Calculated properties

r2SCAN with HSE06 band edges predicts that a zirconium-on-barium antisite defect (ZrBa) in Ba₄Zr₃O₁₀ (space group I4/mmm) (site 4e at 0 0 0.3) (remark: further charges may be stable) has a (2+/0) level's depth below the conduction band minimum of 0.11 eV.
HSE06 with spin–orbit coupling gives CB electrons in Ba₃Si₄ (space group P4₂/mnm) a maximum power factor divided by relaxation time at 600 K with a Seebeck coefficient magnitude of at least 100 μV/K of 25 ×10¹⁰ W/(m K² s).
r2SCAN with spin–orbit coupling predicts that La3Mn2N6 (space group I4/mmm) has a MAE per unit volume of 0.37 MJ/m³ and a magnetic anisotropy ΔE of 0.17 meV per magnetic atom.
GW (G0W0 from r2SCAN) gives BaErCuS₃ (space group Cmcm) (remark: 4f levels left out) a calculated band-gap energy of 2.45 eV.
r2SCAN with HSE06 band edges gives a molybdenum-on-vanadium substitution (Mo_V) in SrV₂O₆ (strontium metavanadate) (space group C2/m) (remark: The perfect crystal gains by a distortion that a defect or a carrier set off in another calculation, so it is probably unstable at 0 K, and these numbers are for the undistorted form) a (+/0) level's depth below the conduction band minimum of 0.77 eV.
r2SCAN+rVV10 shifted to the HSE06 gap predicts that AgHgSe (space group C2/m) has an absorption coefficient at 589 nm from direct transitions of 8.1 per μm.
r²SCAN gives CaPtSn₂ (space group P2₁/m) a V_zz(Pt) of -9.64 ×10²¹ V/m² and a η of the EFG at Pt of 0.08.
r²SCAN predicts that Co₂Pt (space group C2/m) has a V_zz(Pt) of 4.81 ×10²¹ V/m² and a η of the EFG at Pt of 0.57.
r²SCAN gives the 193Ir Mössbauer spectrum of Y2FeRh2Ir2B4 (space group Fmmm) a quadrupole splitting ΔE_Q of Ir of -1.83 mm/s, a V_zz(Ir) of -11.7 ×10²¹ V/m² and a η of the EFG at Ir of 0.30.
r²SCAN predicts that VPtGe (space group P2₁/m) has a V_zz(Pt) of -18.5 ×10²¹ V/m² and a η of the EFG at Pt of 0.52.
r2SCAN+U predicts that Cs2HgPu3O12 (space group P-1) has a V_zz(Hg) of -56.0 ×10²¹ V/m² and a η of the EFG at Hg of 0.05.
r2SCAN with HSE06 band edges predicts that W on As's site in Cd3(AsO4)2 (space group P21/c) (site 4e at 0.39 0.09 0.19) has a (+/0) level relative to the valence band maximum of 3.47 eV and a (+/0) level's depth below the conduction band minimum of 0.04 eV.